Calculated properties

Q: What does r²SCAN give for a neutral Ga vacancy defect in intermetallic CaPt₄Ga₂ [I4/mmm]?
A: The change in total cell magnetization due to one vacancy is 0.00 μB.

Q: What does r²SCAN give for a neutral N vacancy defect in hafnium zirconium nitride (HfZr₂N₄) [Pnma]?
A: The change in total cell magnetization due to one vacancy is 0.00 μB.

Task: estimate the r²SCAN result for a neutral Ga vacancy defect in intermetallic Ca₂AgGa₇ [P4̄m2].
Answer: change in total cell magnetization due to one vacancy 0.00 μB

Q: What does r²SCAN give for a neutral O vacancy in CoTeO3 [Pnma]?
A: The change in total cell magnetization due to one vacancy is 0.00 μB.

Q: What does r²SCANh give for a neutral Ni vacancy defect in half-Heusler NiSnTh?
A: The change in total cell magnetization due to one vacancy is 0.00 μB.

Q: What does r²SCAN give for a neutral Te vacancy defect in AgAsCu₂Te₄ [I4̄2m]?
A: The change in total cell magnetization due to one vacancy is 0.00 μB.

Q: What does r²SCAN give for a neutral Zn vacancy defect in ordered CaHg₀.₅Zn₀.₅S₂ [I4̄2m]?
A: The change in total cell magnetization due to one vacancy is 0.00 μB.

Q: What does HSE06 give for a neutral O vacancy defect in As₂InO₈Sc [C2/m]?
A: The change in total cell magnetization due to one vacancy is 0.00 μB.